| Crystal | System | Functional | Remark | Result |
|---|---|---|---|---|
| corundum (alumina) | Ga_{i}, at the global minimum of its migration energy profile | PBEsol | a rival form or path lies close; not checked against measurements | lowest principal value of the force dipole tensor at defect charge q = +1, Fermi level at the top of the valence band (positive when it dilates the crystal) 25.9 eV; intermediate principal value of the elastic dipole tensor (positive = expansive) for charge state +1, Fermi level at the VBM 25.9 eV; largest principal elastic dipole component, q = +1, Fermi level referenced to and set at the VBM (positive sign for lattice dilation) 48.3 eV |
| gaseous IrHF2⁺ | quartet, cation of: difluorohydridoiridium | ωB97X-D3(BJ) | - | Hirshfeld charge q(Ir) 1.00 e; Hirshfeld charge q(H) 0.14 e; q_Hirshfeld per F atom -0.07 e; integrated spin density on the Ir atom (Hirshfeld partitioning) 2.34; integrated spin density on the H atom (Hirshfeld partitioning) 0.01; spin population (Hirshfeld) of each fluorine atom 0.33 |
| pair of neutral F and V atoms in vacuum | lowest state identified, atoms colliding head-on, vs. initial relative kinetic energy | scalar-relativistic PBE0 | not checked against measurements | distance of closest approach at 1 eV 1.302 angstrom; distance of closest approach at 3 eV 1.256 angstrom; distance of closest approach at 10 eV 1.146 angstrom; distance of closest approach at 30 eV 0.979 angstrom; distance of closest approach at 100 eV 0.752 angstrom; distance of closest approach at 300 eV 0.567 angstrom |
| Co(acac)2* → Co(CH3C(O)CHC(CH2)O)(acac)* + H* on Co(0001) | acac: acetylacetonate | RPBE//rev-vdW-DF2 | it probably has a faster way to split; the reactant is unbound in this method, so this means little | forward activation barrier from the adsorbed reactant 0.60 eV |
| Hf0.5Zr0.5O2:(La,F) in the polar Pca2₁ phase, 6.25% cation-site La and 3.12% anion-site F | stress-free, Hf15Zr15La2O62F2 SQS supercell, one configuration | r2SCAN+rVV10 | - | effective coordination number (ECN) of O 3.3; mean bond length at O sites 2.145 angstrom; effective coordination number (ECN) of F 2.8; mean bond length at F sites 2.207 angstrom |
| H-adatom-decorated Re_Mo in isolated 1L 2H-MoSe2 | - | r2SCAN+rVV10 | the same atoms are lower as another defect; a lower bound, as the guest's own compounds aren't counted; not checked against measurements | ΔEf(D⁰) for Mo-rich growth, with hcp Re and H2 gas as the Re and H reservoirs 2.91 eV; ΔEf(D⁰) for Se-rich growth, with hcp Re and H2 gas as the Re and H reservoirs 0.87 eV |
| F-covered monoclinic HfO2(-111), 18.3 F atoms/nm² | ligand transfer F* + BCl3 → Cl* + BFCl2, which hands Cl to a top Hf atom (originally bonded to 5 F and 3 O), surface unit cell of 1.31 nm² | ωB97M-V//r2SCAN+rVV10 | r2SCAN+rVV10 missed its lab check on barriers; a lower path may exist; a surface atom is also pulled from its site; the product has a lower form; the starting site has a lower form; the surface is metastable, as it has a lower form | effective activation energy Ea,eff (largest uphill climb from any state to a later one, desorption included) 1.02 eV |
| Mo(110), with half a layer of O in threefold hollows (2×1) | W atom (bonded to 6 F, and to O of the surface) of intact adsorbed WF6, coverage 0.89 per nm² | r2SCAN ΔSCF on r2SCAN+rVV10 geometries | not checked against measurements; less sure for a transition metal in a compound | ΔBE(W 4f7/2) vs. W bonded to 6 F in gas-phase WF6, after adding the work function Φ of the adsorbate-free surface -5.72 eV; tungsten 4f7/2 chemical shift (initial-state part, relative to tungsten bonded to 6 F in WF6 vapour, after adding the work function of the surface without adsorbates) -1.03 eV; core-hole screening part of ΔEB(W 4f7/2) relative to W coordinated by 6 F in WF6(g), with the adsorbate-free work function Φ added -4.69 eV |
| amorphous Si36O75H6 cell representing SiO2 with one OH per six silicon atoms | one Ar atom | transition-state theory on PBE0-D3(BJ) on r2SCAN+rVV10 geometries | not checked against measurements; the glass is a bond-switching model; uncertain by an order of magnitude or more; a real film may be far more permeable | log10 P (P in mol m⁻¹ s⁻¹ Pa⁻¹, dilute gas, 25 °C, median of 5 cells) -31.5; log10 P (P in mol m⁻¹ s⁻¹ Pa⁻¹, dilute gas, 200 °C, median of 5 cells) -25.1; log10 P (P in mol m⁻¹ s⁻¹ Pa⁻¹, dilute gas, 400 °C, median of 5 cells) -21.8 |
| free-standing wz-ZnO(0001) (bulk space group P6_3mc, thickness of 6 cation layers) | adsorption of NH2⁻ at the positive polar face and H⁺ at the opposite face, each at an areal density of 2 per 36 Å², 2×2 cell | LDA on r2SCAN+rVV10 geometries | not checked against measurements | surface energy γ (mean of both faces, relative to the crystal and free NH3 at 0 K) 0.6 J/m2; E_rel (refs. bulk P63mc WZ and free NH3, 0 K) 111.9 meV per cation |
| gaseous Pt(PF3)4⁻ | doublet, anion of: tetrakis(trifluorophosphine)platinum | ωB97X-D3(BJ) | - | shortest center-to-ligand Pt-P distance 2.194 angstrom; longest centre–ligand distance r_max(Pt–P) 2.382 angstrom; θ_min(P–Pt–P) 104 degrees; max. bond angle P-Pt-P 113 degrees |
| 8-formula-unit anatase TiO2 supercell with 4 Hf substituted for Ti | single quasirandom supercell with P21 symmetry at zero stress, a ≤ b along the ideal anatase axes | PBEsol | the same calculation in r2SCAN+rVV10 missed its lab check; the cell is polar, so this may be a frozen ferroelectric's response | soft-mode frequency along the a axis 40 cm⁻¹; frequency of the b-polarised soft phonon 40 cm⁻¹; soft TO mode frequency for E ∥ c 94 cm⁻¹; relative contribution of the soft mode to the lattice dielectric constant along a 0.11; relative weight of the soft mode in the phonon part of the permittivity (E ∥ b) 0.11; c-axis soft-mode contribution normalized to the c-axis ionic dielectric constant 0.17 |
| hydroxylated bixbyite In2O3(111) with 3.4 bridging OH/nm² | reaction O-ZnEt* + H2O → O-Zn(OH)* + C2H6 (co-reactant's ligand exchange; following O-H* + ZnEt2 → O-ZnEt* + C2H6; the grafted Zn is bonded to one O and one OH of the surface), surface cell area 1.78 nm² | transition-state theory on r2SCAN+rVV10 | this method missed its lab check on barriers | log₁₀ of the rate of crossing the barrier from the gas, per free site, in s⁻¹, at p = 1 Torr and T = 200 °C 0.5; log₁₀ of the rate of crossing the barrier from the gas, per free site, in s⁻¹, at p = 1 Torr and T = 300 °C 0.7; log₁₀ of the rate of crossing the barrier from the gas, per free site, in s⁻¹, at p = 1 Torr and T = 400 °C 0.9; log10 of the rate coefficient in s⁻¹ for crossing the barrier out of the adsorbed state at 100 °C -2.1; log10 of the rate coefficient in s⁻¹ for crossing the barrier out of the adsorbed state at 200 °C 1.0; log10 of the rate coefficient in s⁻¹ for crossing the barrier out of the adsorbed state at 300 °C 3.1 |
| c-silicon | Zn_{Si}–Bi_{Si} pair, M_tot = 1 μ_B at q = 0, M_tot = 0 μ_B at q = -1 | HISS | the carrier changes its orbital on the way; such barriers missed their lab check, and real ones can be far lower | Marcus barrier height for electron trapping at the defect with charge 0 1.02 eV; Marcus barrier for hole capture in charge state -1 0.10 eV |
| Cl on O's site in amorphous In-Zn oxide (In:Zn = 1:1) | mean over sites | DD-PBE0 | a learned potential made the glass; not checked against measurements; the sites that gave a value needn't be typical | energy of reaction of ½Cl2 with the oxygen vacancy of charge 0 to give a filled site of charge +1 (Fermi level at the bottom of the conduction band, negative if energetically favourable) -1.78 eV; energy of reaction of ½Cl2 with the oxygen vacancy of charge +2 to give a filled site of charge +1 (Fermi level at the bottom of the conduction band, negative if energetically favourable) -1.97 eV |
| β-silicon nitride | V_{N}, charge -2, spin 1/2, on the N site with 3 Si at a mean 1.74 Å, about Cs symmetry, nucleus: Si with 3 N at 1.83 to 1.91 Å and 2 Si at 2.47 Å, with the most spin | HSE06 | - | integrated spin magnetization in the atom's Voronoi volume 0.234 electrons; atomic s spin population ρs (PAW sphere) 0.057 electrons; integrated p spin density inside the atomic PAW sphere 0.048 electrons; d-projected spin magnetization within the atom's PAW sphere 0.015 electrons |